Simulation summary

CdGeAs2(101) grown on ZnSnAs2(101), lattice match 2 was studied in hybrid DFT (HSE06) (remark: not checked against measurements), where its barrier height for holes going from the film to the substrate equals -0.01 eV and its barrier height for electrons going from the substrate to the film equals -0.22 eV. Within DFT (r2SCAN), Ga0.6Ba0.4O1.3 in contact with 4H-SiC (remark: a learned potential made the glass) is found to have a gate dielectric density of 4.870 g/cm^3 and a high-frequency dielectric constant of the insulator of 3.148.